Relaxed structures from a DFT study of the aqueous cleavage of the Si-F bond of Si(OH)3-F by acid hydrolysis with H3O⁺; no further explicit waters

They can include metastable forms and fragments. Learned potentials proposed many of the starting structures.

The reactants' complex (1 F, 6 H, 4 O and 1 Si atoms, charge +1, singlet), relaxed in B3LYP-D4 in a continuum of water:
12
pbc="F F F"
O 1.049 -2.341 -0.3
Si 0.166 -1.215 0.448
O -0.543 -0.141 -0.577
O 0.925 -0.249 1.492
F -0.982 -2.061 1.173
O -0.665 2.366 -0.328
H 1.844 -2.097 -0.801
H -0.985 -0.443 -1.388
H 1.456 -0.608 2.22
H -0.07 2.787 -0.981
H -1.575 2.672 -0.516
H -0.621 1.33 -0.443

The products' complex (1 F, 6 H, 4 O and 1 Si atoms, charge +1, singlet), relaxed in B3LYP-D4 in a continuum of water:
12
pbc="F F F"
O -0.59 0.874 -0.676
Si 0.095 -0.469 -0.084
O -0.832 -0.876 1.152
O 0.616 -1.557 -1.132
F -2.531 2.25 0.326
O 1.65 -0.041 0.59
H -0.249 1.313 -1.475
H -0.682 -1.669 1.69
H 0.06 -1.958 -1.82
H 1.772 0.565 1.35
H 2.502 -0.165 0.119
H -1.811 1.733 -0.039

An intermediate (1 F, 6 H, 4 O and 1 Si atoms, charge +1, singlet), relaxed in B3LYP-D4 in a continuum of water:
12
pbc="F F F"
O -0.885 -0.873 0.992
Si 0.07 0.008 0.018
O 0.444 -1.597 -0.898
O -0.363 0.77 -1.349
F 1.616 0.139 0.454
O -0.342 1.607 0.925
H -1.442 -0.433 1.652
H 0.358 -2.436 -0.407
H -0.415 0.272 -2.18
H 0.002 1.762 1.825
H 1.234 -1.666 -1.467
H -0.278 2.448 0.434
